{"formula": "Ba2GaGeN", "sg": "P2_1/m", "case": "electron transport", "xc": "r2SCAN with spin–orbit coupling", "remark": "The undoped crystal's own electrons and holes change the coefficient by 10 μV/K or more up to 10¹⁹ per cm³ at 300 K, up to 10²⁰ at 600 K and up to 10²⁰ at 900 K, and the second set's often at heavier doping and lower temperature too. Those values, of which some even have their sign reversed, hang on the gap, and on giving electrons and holes the same relaxation time. r2SCAN usually makes a gap too narrow. HSE06 gives these bands a gap of 0.37 eV", "S (600 K, doping 1e+18 cm⁻³) [uV/K]": 74, "S (600 K, doping 1e+19 cm⁻³) [uV/K]": 29, "S (600 K, doping 1e+20 cm⁻³) [uV/K]": -154, "S (600 K, doping 1e+21 cm⁻³) [uV/K]": -59}
{"formula": "ordered Cd0.125Zn0.875Se", "sg": "F-43m", "case": "electron transport", "xc": "r2SCAN with spin–orbit coupling", "S (600 K, doping 1e+18 cm⁻³) [uV/K]": -319, "S (600 K, doping 1e+19 cm⁻³) [uV/K]": -142, "S (600 K, doping 1e+20 cm⁻³) [uV/K]": -44}
{"formula": "HgPdP2O7", "sg": "C2/c", "case": "electron transport", "xc": "r2SCAN with spin–orbit coupling", "S (600 K, doping 1e+18 cm⁻³) [uV/K]": -713, "S (600 K, doping 1e+19 cm⁻³) [uV/K]": -515, "S (600 K, doping 1e+20 cm⁻³) [uV/K]": -318, "S (600 K, doping 1e+21 cm⁻³) [uV/K]": -130}
{"formula": "Ca2Ta2O7", "sg": "Cmc21", "case": "electrons", "xc": "HSE06 with spin–orbit coupling", "S (600 K, doping 1e+18 cm⁻³) [uV/K]": -566, "S (600 K, doping 1e+19 cm⁻³) [uV/K]": -369, "S (600 K, doping 1e+20 cm⁻³) [uV/K]": -178, "S (600 K, doping 1e+21 cm⁻³) [uV/K]": -45}
{"formula": "AgTaO3", "sg": "R3c", "case": "electrons", "xc": "r2SCAN with spin–orbit coupling", "S (600 K, doping 1e+18 cm⁻³) [uV/K]": -694, "S (600 K, doping 1e+19 cm⁻³) [uV/K]": -496, "S (600 K, doping 1e+20 cm⁻³) [uV/K]": -301, "S (600 K, doping 1e+21 cm⁻³) [uV/K]": -121}
{"formula": "BaSmCuS3", "sg": "Cmcm", "case": "electron transport", "xc": "HSE06", "S (600 K, doping 1e+18 cm⁻³) [uV/K]": -514, "S (600 K, doping 1e+19 cm⁻³) [uV/K]": -318, "S (600 K, doping 1e+20 cm⁻³) [uV/K]": -140}
{"formula": "monoclinic Li2ZrO3", "sg": "C2/c", "case": "holes in the valence band", "xc": "HSE06 with spin–orbit coupling", "S (600 K, doping 1e+18 cm⁻³) [uV/K]": 805, "S (600 K, doping 1e+19 cm⁻³) [uV/K]": 607, "S (600 K, doping 1e+20 cm⁻³) [uV/K]": 411, "S (600 K, doping 1e+21 cm⁻³) [uV/K]": 231}
{"formula": "PrPdP", "sg": "P63/mmc", "case": "holes", "xc": "HSE06", "S (600 K, doping 1e+18 cm⁻³) [uV/K]": -15, "S (600 K, doping 1e+19 cm⁻³) [uV/K]": -15, "S (600 K, doping 1e+20 cm⁻³) [uV/K]": -14, "S (600 K, doping 1e+21 cm⁻³) [uV/K]": -4}